Formula; Space group; System; Theory; Remark; Result
zinc-blende ZnS; F-43m; Ti on Zn's site, in its lowest form at each charge; r²SCAN; not checked against measurements; isotropic elastic dipole in charge state +2 with the Fermi level at the VBM (positive for lattice expansion) 6.6 eV
zinc-blende gallium arsenide; F4̄3m; Ga-site Ir (Ir_Ga), lowest-energy configuration for each charge state; r²SCAN; the spin is unsure; isotropic elastic dipole in charge state -1 with the Fermi level at the VBM (positive for lattice expansion) -0.3 eV
zinc-blende InP; F-43m; Au on In's site, in its lowest form at each charge; DD-r2SCAN; -; isotropic elastic dipole in charge state -2 with the Fermi level at the VBM (positive for lattice expansion) -2.9 eV
Nb; Im-3m; Ta on Nb's site; RPBE; the same calculation in PBEsol missed its lab check; triply degenerate eigenvalue of the elastic dipole tensor (> 0 for dilatation of the crystal) 0.2 eV
zinc-blende ZnSe; F4̄3m; Zn-site Ag (Ag_Zn), lowest-energy configuration for each charge state; HSE; not checked against measurements; isotropic elastic dipole in charge state -1 with the Fermi level at the VBM (positive for lattice expansion) 2.8 eV
MgO; Fm-3m; interstitial He, in the lowest form on its migration path; GGA-PBEsol; not checked against measurements; elastic dipole P at charge 0, with Pij = P δij (positive for expansion of the host) 6.6 eV
rock-salt titanium carbide; Fm3̄m; Ti-site Mg (Mg_Ti); r²SCAN; not checked against measurements; triply degenerate eigenvalue of the elastic dipole tensor (> 0 for dilatation of the crystal) 4.4 eV